crystal; symmetry; system; functional; remark; result
CsClF; I4/mmm, no. 139; -; SOGGA; doubtful: it includes the strain energy of another functional's geometry; E_f -1.9 eV per atom
EuZnSbF; P4/nmm; (100) surface, 8.5 Å film; DFT-PBEsol; -; CBM depth below vacuum 2.8 eV
Ru2Al3; I4/mmm, no. 139; arsenic replacing aluminum (AsAl) (next to 6 Al and 8 Ru), 6.67% As; SCAN+rVV10; -; density of states within about 0.4 eV of the Fermi energy 0.217 states/eV per atom
Ba3SeTe2; P-3m1, no. 164; -; DFT-r2SCAN; -; V/N 41 Å3/atom
AgBiCr2O8; I-4, no. 82; tungsten replacing chromium (WCr) (site 1 of 2), 1 in 8; r²SCAN+rVV10; -; substitution energy E_sub -1.9 eV
KHfO3; C2/c, no. 15; (010) surface plane, 11.4 Å film; HSE12s; -; CBM depth below vacuum 1.9 eV
Nb2VSe4; C2/m, no. 12; (010) surface plane, 6.9 Å film; DFT-PBEsol; not the ground state; "density of states within about 0.2 eV of the Fermi energy 0.600 states/eV per atom; DOS spin polarization near E_F 43.03 %; largest local spin magnetic moment μ_spin 2.123 μB"
CaTi2Ir2; I4/mmm, no. 139; (100) surface plane, 4.2 Å film; r²SCAN+SOC; -; work function Φ 3.3 eV
Cs3NaLa2Ru2O12; P-4m2, no. 115; -; PBEsol+DMFT; -; calculated energy band gap 0.0 eV
La2Ni3IrSn4; P-4m2, no. 115; neutral lanthanum vacancy (VLa), 30-atom cell; rev-vdW-DF2; -; density of states within about 0.4 eV of the Fermi energy 0.670 states/eV per atom
KSrRhH6; F-43m, no. 216; -; DFT-PBEsol; -; E_f -0.5 eV per atom
Sr2Au3Ga6; P-62m, no. 189; (10-10) surface plane, 13.6 Å film; DFT-PBEsol; -; surface energy γ 0.9 J/m2
CrPd3Au; C2/c, no. 15; (110) surface plane, 8.6 Å film; DFT-PBEsol; not the ground state; magnetization M 0.7 Bohr magnetons per atom
MgY3N; Pm-3m, no. 221; neutral oxygen in an interstitial position (O(i)), 40-atom cell, from the pure elements; DFT-PBEsol; -; formation energy -5.4 eV
MgPd2Ga; P4/mmm, no. 123; neutral gallium-on-magnesium antisite (GaMg), 32-atom cell, from the pure elements; DFT-HSE06; doubtful: it includes the strain energy of another functional's geometry; formation energy 0.3 eV
Pd2NiAu; R-3m, no. 166; (10-10) surface plane, 6.4 Å film; DFT-HSE06; doubtful: it includes the strain energy of another functional's geometry; surface energy γ 1.5 J/m2